First-principles data

| Crystal | Symmetry | Case | Functional | Result |
|---|---|---|---|---|
| Fe2Pt2CoNi2 | C2/m | on the lattice of Fe2Pt2PdNi2 | PBEsol+DMFT | largest screened d-shell local moment in the paramagnetic phase 2.598 μ_B; highest instantaneous on-site magnetic moment of the d electrons 2.819 μ_B |
| ordered NbMo0.5W0.5PtAl5 | Fmm2 | at 5 GPa | PBEsol+DMFT | largest screened d-shell local moment in the paramagnetic phase 0.128 μ_B; highest instantaneous on-site magnetic moment of the d electrons 1.729 μ_B; effective mass enhancement 1.064 |